DFT results

| Compound | Space group | System | Functional | Remark | Result |
|---|---|---|---|---|---|
| Cd3ZnS2Te2 | Pmm2 | - | GGA-PBEsol | - | calculated largest gap near EF 0.482 eV; calculated occupied-unoccupied gap 0.482 eV |
| VB2 | - | (10-11) film, about 8 Å thick | r²SCAN | - | work function Φ 4.60 eV |
| Zr2TiRh3 | Immm | - | GGA-PBEsol | - | incompressibility 186 GPa |
| KScSe2 | R-3m | - | HISS | - | calculated smallest valence-to-conduction band gap at the same k-point 3.638 eV |
| ordered Zr0.25Ti0.75Pd3 | P4/mmm | - | mBEEF | doubtful: the average over energy may be far from the value at the Fermi level itself, and can even change the other way | density of states N(E) averaged over approximately EF ± 0.4 eV 0.681 states/eV per atom |
| MgPtPdAu | Pmmm | - | r²SCAN | - | density of states N(E) averaged over approximately EF ± 0.4 eV 0.537 states/eV per atom |
| AuCuInSn3 | P3m1 | neutral point defect V_In (next to 1 Au, 1 Cu and 6 Sn), vs. pure elements, 36 atoms/cell | HSE | doubtful: it includes the strain energy of another functional's geometry | formation energy 0.25 eV |
| Cs2TaCl4I2 | I4/mmm | - | HSE | - | ΔHf -1.54 eV per atom |
| FeCo2Pt5Ni2(110) | P4/mmm | film thickness 7.6 Å | GGA-PBEsol | - | work function Φ 5.26 eV |
| TiTa3W2N6 | P3m1 | point defect P_N (site 4 of 6), 16.7% P-doped | PBEsol+DMFT | - | largest local d moment surviving at long times in the paramagnet 0.236 μB; largest unscreened (instantaneous) d-shell local moment 1.389 μB |
| Ti2Nb2CN3 | P4/mmm | (110) surface, 4.3 Å film | HSE | - | calculated energy gap 0.00 eV |
| PdPtSb2 | P-3m1 | (10-10) surface, 3.6 Å film | GGA-PBEsol | - | work function Φ 5.07 eV |
| AlGaGeO5 | Cmc2_1 | - | HSE06+BSE | - | index of refraction n at a wavelength of 589 nm accounting for electron-hole attraction 1.910 |
| Ra2ZnBi2 | C2/c | neutral point defect Zn_i, vs. pure elements, 30 atoms/cell | r²SCAN | - | formation energy 1.15 eV |
| ordered AlP0.4Sb0.6(100) | I-4m2 | film thickness 4.2 Å | r²SCAN | - | ⟨dNN⟩ 2.431 Å; film thickness (nucleus to nucleus) 3.745 Å; separation of the closest pair of atoms 2.280 Å |
| Ni3GeSi2 | P21/m | (100) surface, 11.4 Å film | OFR2 | doubtful: it includes the strain energy of another functional's geometry | surface energy per unit area 1.62 J m-2 |